Simulation summary

Task: estimate the SevenNet-l3i5 (machine-learned potential) result for L21 ZrAu₂In.
Answer: wavenumber of the lowest-lying optical phonon at the Brillouin zone centre (negative if imaginary) 52.81 cm⁻¹

Task: estimate the r2SCAN meta-GGA result for the barium cadmium selenide BaCd₃Se₄ (P6₃/mmc).
Answer: average electron effective mass 0.27 m0

Task: estimate the DFT-LDA result for intermetallic LiMoOsGa (F4̄3m).
Answer: average volume per atom 13.3 Å^3/atom

Task: estimate the r2SCAN meta-GGA result for Ge₂SnS₃Se₃ (P3m1).
Answer: theoretical minimum direct band gap 0.664 eV